Simulation summary

Calculations on ScRhPt₂ (P4/mmm) with PBEsol yield a computed band gap E_g of 0.00 eV.